[DFT (r2SCAN)] a-InGaZnO₄ at a low density of 5.53 g/cm³, O atom (bonded to 1 In and 2 Ga at 1.85 to 2.26 Å), defect-free, quenched sample 6 (remark: such values missed their lab check; a learned potential made the glass): ¹⁷O quadrupolar coupling constant C_Q = 5.63 MHz, electric field gradient asymmetry parameter = 0.38